Simulation summary

CH3C(CH)CH3 adsorbed on the Mo (110) facet by RPBE//rev-vdW-DF2 (remark: the same calculation in rev-vdW-DF2 missed its lab check) => formation energy (against CH4(g) and H2(g)) 3.51 eV
Σ9 (110) twist grain boundary in bcc Ta by PBEsol + Landauer transport (remark: the same calculation in r2SCAN missed its lab check; may include another fault beside the boundary) => specific resistance 0.981 fΩ m², mean electron reflection probability 63.3 %, Landauer conductance per area 0.6455 ×10¹⁵ S/m²
gaseous Pd(PF3)2, name: bis(trifluorophosphine)palladium by ωB97M-V//ωB97X-D3(BJ) => change in the cation's energy on relaxing from the neutral's geometry -0.90 eV, change in the anion's energy on relaxing from the neutral's geometry -0.26 eV
α-cristobalite SiO2(101) with 4.9 single silanols per nm², surface O atom (bonded to Si, and to Hf of the adsorbate; 0.3 Å below the adsorbate-free surface's top heavy atom) beside the adsorbed product of the step O-Hf(C5H5)(NMe2)2* + H2S → O-Hf(C5H5)(NMe2)(SH)* + HNMe2 (earlier: HfCp(NMe2)3 binds at O-H and loses NMe2 as HNMe2), coverage 0.61 per nm² by PBEsol ΔSCF on r2SCAN+rVV10 geometries (remark: its lab check passed, but had no case like this; the product may have lower forms) => core-level O 1s binding energy (from the vacuum level of the adsorbate-free surface, calibrated to one measured line) 536.74 eV, core-level O 1s binding-energy shift (relative to the substrate's own line) -1.21 eV
LaF3(s) in P-3c1, etch reaction LaF3(s) + iPrOH(g) → LaF2(OiPr)(g) + HF(g) by rev-vdW-DF2//r2SCAN+rVV10 (remark: only r2SCAN+rVV10 has a lab check's verdict) => overall reaction energy per atom removed 4.53 eV
cyclo[CH(SiI)CHCHCHCH](ads) → C5H5(ads) + SiI(ads) over Si-terminated NbSi2 (10-12) by harmonic transition-state theory on optB88-vdW//rev-vdW-DF2 (remark: the same calculation in rev-vdW-DF2 missed its lab check on barriers; the barrier may be too low, as DFT didn't follow the whole path) => log10 of the forward rate constant in s⁻¹ (200 °C) 8.9, log10 of the forward rate constant in s⁻¹ (300 °C) 9.8, log10 of the forward rate constant in s⁻¹ (400 °C) 10.5
ordered Hf0.5Zr0.5O2 in P-1, No. 2, H_O center, chemically ordered alloy, 2i lattice site, neighbour shell of 1 Hf, 2 Zr and 1 O with mean radius 2.20 Å, atoms exchanged with the pure elemental phases by rev-vdW-DF2 with HSE06 band edges (remark: not checked against measurements) => formation energy with Fermi level in mid gap 3.85 eV, most stable charge with Fermi level in mid gap 1 e
LiF(s) in Fm-3m, etch reaction LiF(s) + H2(g) → LiH(g) + HF(g) by ωB97M-V//r2SCAN+rVV10 (remark: only r2SCAN+rVV10 has a lab check's verdict) => overall reaction energy per atom removed 4.95 eV
oxygen vacancy occupied by one hydrogen atom in amorphous InGaZnO4 (quench rate 3 K/ps), mean over 3 sites with 1 In + 1 Ga + 2 Zn around the site, Fermi level at the conduction band minimum, against ½O2 and ½H2 by HSE06 (remark: a learned potential made the glass; not checked against measurements) => formation energy (charge +1) 3.24 eV
bare ruthenium(0001), reaction Ru(tmm)(CO)3 → C7H5O3Ru* + H* (by C-H scission; Ru(tmm)(CO)3 = tricarbonyl(trimethylenemethane)ruthenium) at a full inhibitor layer of acetylacetone (enol) (bound by Hacac → C5H7O2* + ½ H2; 2.5 per nm²), less one molecule per cell,, 1.57 nm² supercell, gas pressure 10 Pa by transition-state theory on r2SCAN+rVV10 (remark: not checked against measurements; from a constrained structure, not a true saddle; the rate leaves out the wait in a deeper state, so may be far too fast; the top may be a constrained point on the way into the layer; with estimated vibrations) => Arrhenius activation energy of the reaction from the adsorbed state (250 °C) 0.03 eV, log10 of the prefactor of the reaction from the adsorbed state in s⁻¹ (250 °C) 12.8, log10 of the rate constant of the reaction from the adsorbed state in s⁻¹ (250 °C) 12.6, log10 of the reverse rate constant in s⁻¹ (250 °C) -7.7, log10 of the reaction probability per collision (250 °C) 0.0
B4 zinc monoxide, V_O–Na_Zn complex, ground-state configuration in each charge state by HSE06 (remark: not checked against measurements) => relaxation volume (charge +1, Fermi level at the valence band top) 13.8 Å³, relaxation volume (charge +1, Fermi level at the conduction band bottom) 16.4 Å³, slope of the formation energy with tensile biaxial strain in the (001) plane (charge +1, Fermi level at the valence band top) -167 meV/%, slope of the formation energy with tensile strain under uniaxial stress along [100] (charge +1, Fermi level at the valence band top, minimum over orientations) -52 meV/%, slope of the formation energy with tensile strain under uniaxial stress along [100] (charge +1, Fermi level at the valence band top, maximum over orientations) -44 meV/%
diamond cubic Si in Fd-3m, interstitial Ca, charge +1, spin 1/2, about C3v symmetry, nucleus: Si with 4 Si at 2.35 to 2.36 Å, 8.07 Å from the atom with the most spin, mean of 6 alike by PBEsol on HSE06 geometries (remark: probably depends on the cell's size) => net spin on the atom (in its Voronoi cell) 0.004 electrons
beta-trisilicon tetranitride, As_Si center, overall spin moment 1 μB when the defect charge is 0, 0 μB when it is -1, metastable arrangement when it is 0 by DD-r2SCAN (remark: it has rearranged away from the named sites; one charge is never the lowest (negative U); such values missed their lab check) => vertical emission energy if radiative (electron capture at charge 0) 3.58 eV, vertical photoionization energy (electron release from charge -1) 5.55 eV, vertical emission energy if radiative (hole capture at charge -1) 1.40 eV, vertical photoionization energy (hole release from charge 0) 3.37 eV
zinc-blende aluminium antimonide, H_Sb center by r2SCAN+rVV10 => distance from the H atom to its nearest neighbour, Al (charge +2) 1.61 Å, displacement of the H atom from the lattice site (charge +2) 0.89 Å, distance from the H atom to its nearest neighbour, Al (charge 0) 1.59 Å, displacement of the H atom from the lattice site (charge 0) 1.17 Å, distance from the H atom to its nearest neighbour, Al (charge -1) 1.65 Å, displacement of the H atom from the lattice site (charge -1) 1.29 Å
adsorbed cyclo[C(CCH3)CHCHCHCH] on the Si-terminated CoSi2(111) surface by rev-vdW-DF2 => shortest bond from adsorbate C to surface Si 1.85 Å, shortest bond from adsorbate C to surface Co 2.19 Å, longest C-C bond length within the adsorbate 1.51 Å
argon–strontium neutral-atom pair in isolation, lowest-lying state found, central collision (b = 0), energy in the centre-of-mass frame by scalar-relativistic r2SCAN (remark: not checked against measurements) => distance of closest approach (at 1000 eV) 0.543 Å, distance of closest approach (at 3000 eV) 0.370 Å
Fe(C2H2O2S)(H2O)4⁺ (aq), octahedral, sextet, ligand bound by 1 carboxyl O and 1 thiol S; ligand, in any protonation state: thioglycolate by ωB97M-V/SMD//B3LYP-D4 with no outer waters (remark: a ligand is largely a radical, so the oxidation state is only formal) => intrinsic atomic orbital charge on Fe 1.71 e, intrinsic atomic orbital charge on the thioglycolate ligand -1.13 e, mean intrinsic atomic orbital charge per water ligand 0.11 e, intrinsic atomic orbital charge on the most positive H 0.444 e, spin population on Fe 4.14
ruthenium monoaluminide in Pm-3m, No. 221, ledge along [001] on the (110)-oriented surface, single-height step on vicinal (430) with 14.7 Å wide terraces, no reconstruction, PBEsol lowest-energy edge at midpoint chemical potentials, minimum coordination number 8 at Al, 0.5 extra Al atoms per repeat unit with respect to the bulk and terraces by PBEsol (remark: the same calculation in r2SCAN+rVV10 missed its lab check; the unreconstructed terrace may be unstable against steps) => step formation energy per period (chemical potentials midway between the pure elements' limits) -321 meV, step formation energy per length (chemical potentials midway between the pure elements' limits) -107.7 meV/Å, step formation energy per period (Ru-rich, at pure Ru's chemical potential) -14 meV, step formation energy per period (Al-rich, at pure Al's chemical potential) -628 meV
gaseous Fe(CO)3(SMe2), name: tricarbonyl(dimethyl sulfide)iron by ωB97M-V//ωB97X-D3(BJ) (remark: not checked against measurements; a ground state's spin is unsure; spin-contaminated) => vertical electron affinity 0.54 eV
NiSi2 in Fm-3m, free-standing 1.26 nm thick (100) film, 9 atomic layers, both faces Si-terminated, 300 K, current along [001] by PBEsol on rescaled r2SCAN geometries (remark: not checked against measurements) => ballistic conductance per width 12.3 G₀/nm, ballistic conductance per cross-sectional area 0.760 ×10¹⁵ S/m², ratio to the bulk's ballistic conductance per area 1.38, ratio to the bulk's conductivity (at the same constant relaxation time) 1.36
dissociative attachment process e + YFCl2 → Cl + YFCl⁻ in the gas phase by CCSD(T)//ωB97X-D3(BJ) (remark: not checked against measurements) => thermochemical threshold energy at 0 K 3.78 eV
interstitial O in a non-crystalline In-Ga-Zn mixed oxide (In:Ga:Zn = 2:1:2 by moles of metal), at a site where it rests at charge 0 as a peroxide ion, with O bonded to Ga at 1.93 Å, In at 2.32 Å, In at 2.50 Å, and O bonded to Ga at 1.99 Å, Zn at 2.05 Å by HSE06 (relaxed in HSE06) (remark: a learned potential made the glass; not checked against measurements, and a related check on crystals missed; one site in one model; includes a lasting rearrangement of the glass) => transition level below conduction band (0/-1) 0.28 eV, transition level below conduction band (-1/-2) 1.15 eV, transition level above valence band (0/-2) 1.62 eV, transition level above valence band (0/-1) 2.05 eV, transition level above valence band (-1/-2) 1.19 eV
gas-phase reaction Pt(thd)2 → Pt(thd) + thd, thd: 2,2,6,6-tetramethyl-3,5-heptanedionato by PBE0-D3(BJ) (remark: not checked against measurements) => bond dissociation enthalpy at 298 K 477.2 kJ/mol, reaction entropy at 298 K and 1 bar 271 J/(mol K)
amorphous Si2N2O, reaction Si-N + H2O → Si-OH + H-N of one molecule with one Si-N bond, at one 1.79 Å bond picked for a low transition state, with the attacked Si bonded to 4 N, and the leaving N to 3 Si at angles of 93° and 156° to the bond by transition-state theory on r2SCAN+rVV10 (remark: not checked against measurements; a learned potential made the glass; no tunnelling or back reaction) => log10 of the prefactor in s⁻¹ (including the zero-point term, 25 °C) 14.0, log10 of the rate constant in s⁻¹ (once the molecule is beside the bond, 400 °C) 9.9, log10 of the rate per bond in s⁻¹ (in equilibrium with the gas at 1 bar, 400 °C) 5.2, log10 of the prefactor in s⁻¹ (including the zero-point term, 400 °C) 13.0, log10 of the rate constant in s⁻¹ (once the molecule is beside the bond, 900 °C) 10.9, log10 of the rate per bond in s⁻¹ (in equilibrium with the gas at 1 bar, 900 °C) 5.1
HF2⁻-mediated cleavage of the Si-O bond of Si(OH)3-OH in water, 1 further explicit water, etchant at 1 mol/L, associative path by ωB97M-V/SMD//B3LYP-D4 (remark: this method missed its lab check; the change with temperature is unreliable; with so few waters the separated reactants lie too high, so the etchant seems too reactive) => Gibbs energy barrier at 80 °C (largest rise from the reactants or any minimum reached first) 44.6 kJ/mol, log10 of the Eyring rate per bond in s⁻¹ (80 °C, 1 mol/L of etchant) 6.3
HfO2 (amorphous, 6.7 surface OH per nm²), surface Hf atom (bonded to 7 O, and to F of the adsorbate; 3.7 Å below the adsorbate-free surface's top heavy atom) beside intact adsorbed ClF3, θ = 0.84 nm⁻² by PBEsol ΔSCF on r2SCAN+rVV10 geometries (remark: its lab check passed, but had no case like this; one small patch, and a learned potential made the glass; its calibration, in a metal, may not carry over; at best metastable, as a reacted form is lower; less sure for a transition metal in a compound) => core-level Hf 4f7/2 binding energy (from the vacuum level of the adsorbate-free surface, calibrated to one measured line) 20.72 eV
gas-phase reaction SnF4(PH3) → SnF4 + PH3 by a collision-limit estimate on CCSD(T)//PBE0-D3(BJ) (remark: not checked against measurements) => log10 of an upper bound on the high-pressure rate constant in s⁻¹ (200 °C) 11.4, log10 of an upper bound on the high-pressure rate constant in s⁻¹ (300 °C) 12.3, log10 of an upper bound on the high-pressure rate constant in s⁻¹ (400 °C) 12.9
bare Cu2O(111), ordered monolayer of the sulfonic acid C12H26O3S (R-SO3H → RSO3* + H*, R = dodecyl, H* on a surface anion), 3.23 molecules per nm², 1 per cell by optB88-vdW on rev-vdW-DF2 geometries (remark: not checked against measurements; a non-stoichiometric surface may be more stable; includes a rearrangement of the surface) => reaction energy per molecule (from the uncoated surface and the gas, negative if favourable) -3.48 eV
Zn2SiO4 in non-crystalline form, reaction Si-O + HF → Si-F + H-O of one molecule with one Si-O bond, at one 1.65 Å bond selected for low product energy, attacked Si coordinated by 4 O, leaving O by 1 Si and 2 Zn, its other bonds at 119° and 123° to the breaking bond by rev-vdW-DF2 on r2SCAN+rVV10 geometries (remark: the same calculation in r2SCAN+rVV10 missed its lab check on reaction energies; a learned potential made the glass; other bonds change too; the search is unsure in glasses with a metal; the molecule splits at another bond first) => reaction energy (from the free gas and the empty glass, negative if favourable) -0.88 eV
scandium-doped Hf0.5Zr0.5O2 in the polar Pca2_1 phase, Sc on 12.5% of cation sites with compensating V_O on 3.12% of O sites, single-domain (111) epitaxial film at 0% in-plane biaxial strain, single Hf14Zr14Sc4O62 SQS, 1 ∥ long axis, 3 ∥ polarization defined relative to the fluorite phase by PBEsol (remark: not checked against measurements; functionals disagree widely) => piezoelectric constant d33,f of a clamped film (along its normal) 1.37 pm/V
Sb3 Se1 Zr5 in P63/mcm, No. 193, r2SCAN lattice parameters and atomic positions by PBEsol + Boltzmann transport with a constant mean free path (remark: not checked against measurements) => transverse orbital magnetoresistance Δρ/ρ (averaged over three axes, with field times mean free path at 100 T nm) 4.6 %, transverse orbital magnetoresistance Δρ/ρ (averaged over three axes, with field times mean free path at 1000 T nm) 84 %, longitudinal orbital magnetoresistance Δρ/ρ (averaged over three axes, with field times mean free path at 100 T nm) 2.4 %, longitudinal orbital magnetoresistance Δρ/ρ (averaged over three axes, with field times mean free path at 1000 T nm) 28 %
interstitial O in non-crystalline In-Ga oxide of metal ratio In:Ga = 1:2, at a site where it rests at charge 0 as a peroxide ion, with O bonded to Ga at 1.95 Å, In at 2.31 Å, In at 2.54 Å, and O bonded to In at 2.19 Å, In at 2.22 Å, In at 2.49 Å by r²SCAN (remark: a learned potential made the glass; not checked against measurements, and a related check on crystals missed; a single hole may be bound too weakly; one site in one model) => effective correlation energy U 0.64 eV